| Formula | Symmetry | Functional | Density of states within about 0.4 eV of the Fermi level [states/eV per atom] |
|---|---|---|---|
| RhIr₂Mo | No. 63 | TM | 0.698 |